Simulation summary

When Al<sub>Ga</sub> in monoclinic ordered In<sub>0.5</sub>Ga<sub>0.5</sub>S<sub>0.5</sub>Se<sub>0.5</sub> (space group No. 12) (site fraction 1/6) is calculated with r²SCANh, the calculated largest energy gap near the Fermi level is 1.986 eV and the calculated occupied-unoccupied gap is 1.986 eV.
We ran PBEsol on Vac<sub>Ga</sub><sup>0</sup> (site 2 of 3) in trigonal Ga<sub>3</sub>BN<sub>2</sub>P<sub>2</sub> (space group No. 156) (32-atom host supercell, chemical potentials taken from the elemental phases) and found that its formation energy E<sub>f</sub> is 0.40 eV.
When cubic nickel germanide (NiGe<sub>2</sub>) (space group No. 225) is calculated with PBEsol+DMFT, the largest long-lived d-shell local moment in the paramagnetic state is 0.029 μ_B and the max. instantaneous d moment is 0.982 μ_B.
When Vac<sub>O</sub><sup>0</sup> (next to 1 Si) in rhombohedral ordered CdSn<sub>0.5</sub>Si<sub>0.5</sub>O<sub>3</sub> (space group No. 146) (40-atom supercell) is calculated with HSE06, the calculated largest energy gap near the Fermi level is 2.226 eV and the calculated occupied-unoccupied gap is 2.226 eV.